First-principles data

Task: estimate the RPBE on rescaled r2SCAN geometries result for P at an interstitial site in OsAl in Pm-3m, #221 (p(PH3) = p(H2) = 1 bar, assuming no compound formation) (remark: not checked against measurements).
Answer: log10 of the phosphorus solubility (atoms per host atom) at 100 °C -47.9, log10 of the phosphorus solubility (atoms per host atom) at 400 °C -26.4 and log10 of the phosphorus solubility (atoms per host atom) at 800 °C -16.3

Q: What does r2SCAN+rVV10 on rescaled r2SCAN geometries give for P at a vacancy trap site in Pd in Fm-3m, #225 (exposed to P2 gas at 1 bar, equilibrium vacancy population, compound formation suppressed) (remark: not checked against measurements; run without spin, though r2SCAN would give the crystal moments; beyond the dilute limit, so only a formal value)?
A: The log10 of the phosphorus solubility (atoms per host atom) at 100 °C is 25.3, the log10 of the phosphorus solubility (atoms per host atom) at 400 °C is 12.7 and the log10 of the phosphorus solubility (atoms per host atom) at 800 °C is 6.9.